Computed values

With LDA, we obtain for rock-salt YAs [Fm-3m] a density of states within about 0.2 eV of the Fermi level of 0.119 states/eV per atom. Calculations on ordered Sn0.25Ge0.75 [No. 156] with PBE yield a density of states within about 0.2 eV of the Fermi level of 0.083 states/eV per atom. With r²SCAN, we obtain for a NiCu3(110) slab [No. 47] (thickness t = 4.2 Å) (remark: doubtful) a density of states within about 0.2 eV of the Fermi level of 0.657 states/eV per atom. With PBEsol, we obtain for the (010) facet of rammelsbergite (NiAs2) (thickness t = 5.8 Å) a density of states within about 0.2 eV of the Fermi level of 0.796 states/eV per atom. Calculations on a ZrVSi(100) slab [No. 129] (thickness t = 9.2 Å) with LDA yield a density of states within about 0.2 eV of the Fermi level of 0.897 states/eV per atom. With PBE, we obtain for a L21 Ni2MgSn(110) slab (thickness t = 12.9 Å) a density of states within about 0.2 eV of the Fermi level of 0.514 states/eV per atom. With PBE, we obtain for a (100) film of SiO2 (approx. thickness 8 Å, Se instead of the outermost O) a density of states within about 0.2 eV of the Fermi level of 0.085 states/eV per atom. With LDA, we obtain for an ordered Rb0.5K0.5Re2As2(010) slab [No. 12] (thickness t = 4.0 Å) a density of states within about 0.2 eV of the Fermi level of 0.989 states/eV per atom. With PBE, we obtain for an Au(110) slab [No. 225] (thickness t = 5.7 Å) a density of states within about 0.2 eV of the Fermi level of 0.345 states/eV per atom. Calculations on an AuCuAl4(100) slab [No. 97] (thickness t = 6.2 Å) with PBEsol yield a density of states within about 0.2 eV of the Fermi level of 0.469 states/eV per atom. With PBE, we obtain for a B1 CdO(001) slab (thickness t = 21.2 Å) a density of states within about 0.2 eV of the Fermi level of 0.043 states/eV per atom. Calculations on a HfTaNb2N4(11-20) slab [No. 156] (thickness t = 4.5 Å) with PBEsol yield a density of states within about 0.2 eV of the Fermi level of 0.723 states/eV per atom.